DFT results

At the GGA-PBEsol level, tetragonal ordered CsCdI2.5Br0.5 (I4/mmm, #139) shows a bulk modulus of 24 GPa.
In the lab, W (Im-3m) shows a bulk modulus of 300 GPa (single crystal, from single-crystal elastic constants). According to r2SCAN meta-GGA, bcc W has a bulk modulus of 322 GPa.
According to PET-OMAD-S (machine-learned potential), orthorhombic TiWAl3Sn (Fdd2, #43) has a bulk modulus of 91 GPa.
At the PET-OMat-S (machine-learned potential) level, monoclinic YInSc3AlN6 (Cm, #8) shows a bulk modulus of 164 GPa.
According to PET-OMat-S+D3(BJ) (machine-learned potential), monoclinic ordered InP0.5As0.25Sb0.25 (Pm, #6) has a bulk modulus of 53 GPa.
According to rigid-ion Morse (force field), orthorhombic ordered Sn0.5Si0.5O2 (Cmmm, #65) has a bulk modulus of 259 GPa.
At the MACE-MPA-0 (machine-learned potential) level, monoclinic GeSiN2S (Cm, #8) shows a bulk modulus of 85 GPa.
At the EAM (force field) level, cubic AlCo3 (Pm-3m, #221) shows a bulk modulus of 201 GPa.
At the GGA-PBE level, YSc4AlN6 (Cm) shows a bulk modulus of 180 GPa.
According to GGA-PBE, tetragonal Mo3Fe3Al2C2 (P-4m2, #115) has a bulk modulus of 208 GPa.
According to EAM (force field), orthorhombic Pt2Co5Ni (Immm, #71) has a bulk modulus of 193 GPa.
At the SevenNet-l3i5+D3(BJ) (machine-learned potential) level, Ti2GeO6 (C2) shows a bulk modulus of 15 GPa.
According to GGA-PBEsol, cubic Ru3Rh (Pm-3m, #221) has a bulk modulus of 334 GPa.
According to MACE-MPA-0 (machine-learned potential), triclinic Ti3GeAs4O2 (P1, #1) (remark: doubtful) has a bulk modulus of 11 GPa.
At the PET-OMat-S (machine-learned potential) level, Ge7Si3 (Imm2) shows a bulk modulus of 65 GPa.
At the SevenNet-0 (machine-learned potential) level, BiSb3Sn4O14 (R-3m) shows a bulk modulus of 158 GPa.
According to PET-OMAD-S (machine-learned potential), CuSnP2 (I-42d) has a bulk modulus of 79 GPa.
At the GGA-PBE level, orthorhombic YScIn2N4 (Pmm2, #25) shows a bulk modulus of 164 GPa.
According to PET-OMat-S+D3(BJ) (machine-learned potential), Ca2TiMn2O8 (C2/m) has a bulk modulus of 131 GPa.
According to PET-OMat-S (machine-learned potential), La3FeO6 (R3) has a bulk modulus of 110 GPa.
At the PET-OMAD-S (machine-learned potential) level, orthorhombic ordered Al0.5In0.5P0.25As0.75 (Pmm2, #25) shows a bulk modulus of 63 GPa.
At the MACE-MPA-0+D3(BJ) (machine-learned potential) level, monoclinic YInGa4Al2N8 (Cm, #8) shows a bulk modulus of 160 GPa.
According to GGA-PBE, tetragonal ordered AlAs0.5P0.5 (P4/mmm, #123) has a bulk modulus of 91 GPa.
At the GFN1-xTB (tight binding) level, orthorhombic Si8GeCSn6 (Amm2, #38) shows a bulk modulus of 79 GPa.